Calculations on Hf-site Nb complexed with the F interstitial in monoclinic HfO2 (P21/c, #14) (charge +1, spin 1/2, about C1 symmetry, nucleus: Hf with 7 O at 2.06 to 2.22 Å, 2.18 Å from the atom with the most spin) with DD-PBE0 on HSE06 geometries yield a net unpaired spin inside the atomic Voronoi polyhedron of -0.014 electrons.
Calculations on C on Si's site next to N on C's site in 4H-SiC (P63mc) (4H polytype, charge 0, spin 1/2, on the hexagonal site of C and the quasi-cubic site of Si, about Cs symmetry, nucleus: Si with 4 C at 1.87 to 1.90 Å, 2.66 Å from the atom with the most spin, mean of 2 alike) with PBEsol on HSE06 geometries yield a net unpaired spin inside the atomic Voronoi polyhedron of 0.038 electrons.
With PBEsol on HSE06 geometries, we obtain for Hf-site Sc in HfO4Zr (Pc, #7) (polar orthorhombic phase, Hf and Zr in alternate (001) planes, charge +1, spin 1, about C1 symmetry, nucleus: Sc with 7 O at 2.08 to 2.25 Å, part of the defect, 2.15 Å from the atom with the most spin) (remark: a lower, rearranged state exists) a net unpaired spin inside the atomic Voronoi polyhedron of -0.017 electrons.
With PBEsol on HSE06 geometries, we obtain for substitutional Au complexed with the Li interstitial in Si (charge +1, spin 3/2, about C3v symmetry, nucleus: Si with 4 Si at 2.36 Å, 5.96 Å from the atom with the most spin, mean of 6 alike) (remark: the ground state is unsure) a net unpaired spin inside the atomic Voronoi polyhedron of 0.033 electrons.